{"compound": "chalcopyrite AgInS2", "system": "temperature: 600, bands: hse06, doping: 19", "method": "Boltzmann transport with scattering in proportion to the density of states (r2SCAN's bands fitted to HSE06's, with spin-orbit coupling)", "thermoelectric power for 10¹⁹ electrons/cm³ at 600 K in the DOS scattering model [μV/K]": -123, "thermopower at 600 K for 10¹⁹ cm⁻³ hole doping with a scattering rate proportional to the density of states [μV/K]": 323}
{"compound": "InSiTe3", "space_group": "R-3", "system": "temperature: 600, bands: hse06, doping: 19", "method": "Boltzmann transport with scattering in proportion to the density of states (r2SCAN's bands fitted to HSE06's, with spin-orbit coupling)", "thermoelectric power for 10¹⁹ electrons/cm³ at 600 K in the DOS scattering model [μV/K]": -375, "thermopower at 600 K for 10¹⁹ cm⁻³ hole doping with a scattering rate proportional to the density of states [μV/K]": 297}
{"compound": "GeSbSe", "space_group": "Pnna", "system": "temperature: 600, bands: hse06, doping: 19", "method": "Boltzmann transport with scattering in proportion to the density of states (r2SCAN's bands fitted to HSE06's, with spin-orbit coupling)", "thermoelectric power for 10¹⁹ electrons/cm³ at 600 K in the DOS scattering model [μV/K]": -203, "thermopower at 600 K for 10¹⁹ cm⁻³ hole doping with a scattering rate proportional to the density of states [μV/K]": 443}
{"compound": "AuSbTe", "space_group": "C2/c", "system": "temperature: 600, doping: 19", "method": "scattering in proportion to the density of states in r2SCAN with spin-orbit coupling", "thermoelectric power for 10¹⁹ electrons/cm³ at 600 K in the DOS scattering model [μV/K]": -223, "thermopower at 600 K for 10¹⁹ cm⁻³ hole doping with a scattering rate proportional to the density of states [μV/K]": -133}
{"compound": "Pb6Bi4SnTe11Se2", "space_group": "P-1", "system": "temperature: 600, bands: hse06, doping: 19", "method": "Boltzmann transport with scattering in proportion to the density of states (r2SCAN's bands fitted to HSE06's, with spin-orbit coupling)", "thermoelectric power for 10¹⁹ electrons/cm³ at 600 K in the DOS scattering model [μV/K]": -218, "thermopower at 600 K for 10¹⁹ cm⁻³ hole doping with a scattering rate proportional to the density of states [μV/K]": 179}
{"compound": "SnS", "space_group": "P4_12_12", "system": "temperature: 600, bands: hse06, doping: 19", "method": "Boltzmann transport with scattering in proportion to the density of states (r2SCAN's bands fitted to HSE06's, with spin-orbit coupling)", "thermoelectric power for 10¹⁹ electrons/cm³ at 600 K in the DOS scattering model [μV/K]": -229, "thermopower at 600 K for 10¹⁹ cm⁻³ hole doping with a scattering rate proportional to the density of states [μV/K]": 342}
{"compound": "KPb4LaSe6", "space_group": "I4_1/amd", "system": "temperature: 600, bands: hse06, doping: 19", "method": "Boltzmann transport with scattering in proportion to the density of states (r2SCAN's bands fitted to HSE06's, with spin-orbit coupling)", "thermoelectric power for 10¹⁹ electrons/cm³ at 600 K in the DOS scattering model [μV/K]": -263, "thermopower at 600 K for 10¹⁹ cm⁻³ hole doping with a scattering rate proportional to the density of states [μV/K]": 304}
{"compound": "Tl2In3Ga3Te14", "space_group": "I-4", "system": "temperature: 600, bands: hse06, doping: 19", "method": "Boltzmann transport with scattering in proportion to the density of states (r2SCAN's bands fitted to HSE06's, with spin-orbit coupling)", "thermoelectric power for 10¹⁹ electrons/cm³ at 600 K in the DOS scattering model [μV/K]": -261, "thermopower at 600 K for 10¹⁹ cm⁻³ hole doping with a scattering rate proportional to the density of states [μV/K]": 434}
{"compound": "TlCuHfSe3", "space_group": "Cmcm", "system": "temperature: 600, bands: hse06, doping: 19", "method": "Boltzmann transport with scattering in proportion to the density of states (r2SCAN's bands fitted to HSE06's, without spin-orbit coupling)", "thermoelectric power for 10¹⁹ electrons/cm³ at 600 K in the DOS scattering model [μV/K]": -441, "thermopower at 600 K for 10¹⁹ cm⁻³ hole doping with a scattering rate proportional to the density of states [μV/K]": 349}
{"compound": "Rb2TlInSe4", "space_group": "I-42m", "system": "temperature: 600, bands: hse06, doping: 19", "method": "Boltzmann transport with scattering in proportion to the density of states (r2SCAN's bands fitted to HSE06's, with spin-orbit coupling)", "thermoelectric power for 10¹⁹ electrons/cm³ at 600 K in the DOS scattering model [μV/K]": -213, "thermopower at 600 K for 10¹⁹ cm⁻³ hole doping with a scattering rate proportional to the density of states [μV/K]": 330}
{"compound": "Ga2Te5", "space_group": "I4/m", "system": "temperature: 600, bands: hse06, doping: 19", "method": "Boltzmann transport with scattering in proportion to the density of states (r2SCAN's bands fitted to HSE06's, with spin-orbit coupling)", "thermoelectric power for 10¹⁹ electrons/cm³ at 600 K in the DOS scattering model [μV/K]": -274, "thermopower at 600 K for 10¹⁹ cm⁻³ hole doping with a scattering rate proportional to the density of states [μV/K]": 465}
{"compound": "Pb4MgSe5", "space_group": "C2/m", "system": "temperature: 600, bands: hse06, doping: 19", "method": "Boltzmann transport with scattering in proportion to the density of states (r2SCAN's bands fitted to HSE06's, with spin-orbit coupling)", "thermoelectric power for 10¹⁹ electrons/cm³ at 600 K in the DOS scattering model [μV/K]": -219, "thermopower at 600 K for 10¹⁹ cm⁻³ hole doping with a scattering rate proportional to the density of states [μV/K]": 202}